Formula	Space group	System	Theory	Remark	Result
BiFeO3	#161	(10-10) plane strained biaxially by +2%	SevenNet-l3i5 (machine-learned potential)	-	energy difference ΔE with respect to the unstrained lattice 4.142 meV atom⁻¹; average in-plane stress (σxx + σyy)/2 (tensile > 0) 2.489 GPa
Cs4ClBr3	#65	(001) plane strained biaxially by -0.5%	PET-MAD-S 1.6 (machine-learned potential)	-	energy difference ΔE with respect to the unstrained lattice 0.227 meV atom⁻¹; average in-plane stress (σxx + σyy)/2 (tensile > 0) -0.175 GPa
W5Si3	#140	+1% [001] uniaxial strain	PET-OMAD-S (machine-learned potential)	-	energy difference ΔE with respect to the unstrained lattice 1.345 meV atom⁻¹; σ_uniaxial (tensile > 0) 2.948 GPa
CdHg5Te6	#157	applied [1-100]–[0001] shear of +2.25%	LAK	-	energy difference ΔE with respect to the unstrained lattice 0.568 meV atom⁻¹; shear stress 0.228 GPa
marcasite-type OsP2	-	-2% [100] uniaxial strain	LDA	-	energy difference ΔE with respect to the unstrained lattice 6.609 meV atom⁻¹; σ_uniaxial (tensile > 0) -7.205 GPa
HfSnS3O	#8	+2.4% [010] uniaxial strain	PET-OMat-S (machine-learned potential)	-	energy difference ΔE with respect to the unstrained lattice 4.099 meV atom⁻¹; σ_uniaxial (tensile > 0) 2.602 GPa
SrCaTi2O6	#121	(001) plane strained biaxially by -3%	PET-OMat-S (machine-learned potential)	-	energy difference ΔE with respect to the unstrained lattice 20.48 meV atom⁻¹; average in-plane stress (σxx + σyy)/2 (tensile > 0) -9.590 GPa
SrLaFe2O6	#123	+1% [001] uniaxial strain	MACE-MPA-0 (machine-learned potential)	-	energy difference ΔE with respect to the unstrained lattice 0.677 meV atom⁻¹; σ_uniaxial (tensile > 0) 1.748 GPa
BaCaGa2Bi2	#10	-1.2% [100] uniaxial strain	PET-MAD-S 1.6 (machine-learned potential)	-	energy difference ΔE with respect to the unstrained lattice 0.616 meV atom⁻¹; σ_uniaxial (tensile > 0) -0.523 GPa
Sn2Ge2SeSTe2	Pm	-1.5% biaxial strain in the (001) plane	rev-vdW-DF2	doubtful	energy difference ΔE with respect to the unstrained lattice 3.260 meV atom⁻¹
Sn2GeSe3	#164	(10-10) plane strained biaxially by +1.5%	PBEsol	-	energy difference ΔE with respect to the unstrained lattice 3.265 meV atom⁻¹; average in-plane stress (σxx + σyy)/2 (tensile > 0) 1.445 GPa
Pb3SiGe4	#156	-0.75% [1-100] uniaxial strain	MACE-MPA-0 (machine-learned potential)	-	energy difference ΔE with respect to the unstrained lattice 0.255 meV atom⁻¹; σ_uniaxial (tensile > 0) -0.370 GPa
GaAlN2	#156	(0001) plane strained biaxially by -0.5%	CHGNet 0.3.0 (machine-learned potential)	-	energy difference ΔE with respect to the unstrained lattice 0.604 meV atom⁻¹; average in-plane stress (σxx + σyy)/2 (tensile > 0) -1.639 GPa
Cd2SnGeO6	#146	(0001) plane strained biaxially by +2.4%	MACE-MPA-0 (machine-learned potential)	-	energy difference ΔE with respect to the unstrained lattice 13.70 meV atom⁻¹; average in-plane stress (σxx + σyy)/2 (tensile > 0) 7.044 GPa
beta-SiC	-	(001) plane strained biaxially by +0.5%	GFN1-xTB (tight binding)	-	energy difference ΔE with respect to the unstrained lattice 0.614 meV atom⁻¹; average in-plane stress (σxx + σyy)/2 (tensile > 0) 1.740 GPa
Pt5RuGe2Si	Pm	+2% biaxial strain in the (100) plane	PET-OMat-S (machine-learned potential)	-	energy difference ΔE with respect to the unstrained lattice 5.485 meV atom⁻¹; average in-plane stress (σxx + σyy)/2 (tensile > 0) 2.574 GPa
GaTe	-	two-dimensional (2D) nanosheet, uniaxially strained in-plane by +3%, normal to a shortest lattice vector, remaining dimensions unchanged	PBEsol	-	energy difference ΔE with respect to the unstrained lattice 5.017 meV atom⁻¹; 2D uniaxial stress σ (positive in tension) 1.651 N/m
Ba2TiSnO6	P4/mmm	-2.4% uniaxial strain along [001]	rigid-ion Morse (force field)	-	energy difference ΔE with respect to the unstrained lattice 4.613 meV atom⁻¹; σ_uniaxial (tensile > 0) -4.709 GPa
Sc2Zn2CP2	#187	(0001) plane strained biaxially by -3.6%	r²SCAN	doubtful: it includes the strain energy of another functional's geometry	energy difference ΔE with respect to the unstrained lattice 28.41 meV atom⁻¹
MnCoNi6	#123	+1% [001] uniaxial strain	MEAM (force field)	-	energy difference ΔE with respect to the unstrained lattice 0.498 meV atom⁻¹; σ_uniaxial (tensile > 0) 1.438 GPa
YSc4N5	#166	(0001) plane strained biaxially by -1.5%	PET-OMAD-S (machine-learned potential)	-	energy difference ΔE with respect to the unstrained lattice 7.860 meV atom⁻¹; average in-plane stress (σxx + σyy)/2 (tensile > 0) -7.228 GPa
10H-ZnS	-	(10-10) plane strained biaxially by +2%	PBE	-	energy difference ΔE with respect to the unstrained lattice 6.291 meV atom⁻¹; average in-plane stress (σxx + σyy)/2 (tensile > 0) 2.455 GPa
BaPbZr2O6	#25	uniaxially strained by +1.6% along [001], zero transverse strain	MACE-MPA-0 (machine-learned potential)	-	energy difference ΔE with respect to the unstrained lattice 2.209 meV atom⁻¹; σ_uniaxial (tensile > 0) 2.691 GPa
Ga2Al3BAs6	#156	applied [11-20]–[1-100] shear of +2.25%	PBE	-	energy difference ΔE with respect to the unstrained lattice 1.165 meV atom⁻¹; shear stress 0.817 GPa
wurtzite BN	-	+1% [0001] uniaxial strain	non-SCC DFTB (tight binding)	-	energy difference ΔE with respect to the unstrained lattice 1.319 meV atom⁻¹; σ_uniaxial (tensile > 0) 6.506 GPa
WMoO6	#38	(001) in-plane biaxial strain of +3%, no out-of-plane cell relaxation	vdW-DF-C09	-	energy difference ΔE with respect to the unstrained lattice 32.84 meV atom⁻¹; average in-plane stress (σxx + σyy)/2 (tensile > 0) 13.72 GPa
HfVSe4	-	two-dimensional (2D) nanosheet, ε = +1% along the shortest lattice translation, zero transverse strain	PET-OMat-S (machine-learned potential)	-	energy difference ΔE with respect to the unstrained lattice 0.696 meV atom⁻¹; 2D uniaxial stress σ (positive in tension) 0.598 N/m
MgZn2O3	#36	(001) in-plane biaxial strain of +3%, no out-of-plane cell relaxation	PET-MAD-S 1.6 (machine-learned potential)	-	energy difference ΔE with respect to the unstrained lattice 20.20 meV atom⁻¹; average in-plane stress (σxx + σyy)/2 (tensile > 0) 8.563 GPa
TiVO3	R3c	+1% biaxial strain in the (10-10) plane	PET-OMat-S+D3(BJ) (machine-learned potential)	-	energy difference ΔE with respect to the unstrained lattice 1.555 meV atom⁻¹; average in-plane stress (σxx + σyy)/2 (tensile > 0) 2.430 GPa
SnGeSi2O8	P2/m	+1% uniaxial strain along [010]	SevenNet-0 (machine-learned potential)	-	energy difference ΔE with respect to the unstrained lattice 1.112 meV atom⁻¹; σ_uniaxial (tensile > 0) 3.687 GPa
Hg4S2SeTe	#156	(11-20) plane strained biaxially by -2%	PET-OMat-S (machine-learned potential)	-	energy difference ΔE with respect to the unstrained lattice 4.679 meV atom⁻¹; average in-plane stress (σxx + σyy)/2 (tensile > 0) -1.184 GPa
MgZnO2	#12	-3.6% [100] uniaxial strain	PBEsol	-	energy difference ΔE with respect to the unstrained lattice 11.08 meV atom⁻¹; σ_uniaxial (tensile > 0) -9.755 GPa